Calculated properties

Within r²SCAN, cubic HfNi7Mn8 (No. 227) (far pair) is found to have a minimum distance between the two hafnium atoms of 5.118 angstrom.
trigonal Pt12HfIn7 (No. 156) (far pair) was studied in r²SCAN, where its minimum distance between the two hafnium atoms equals 4.464 angstrom.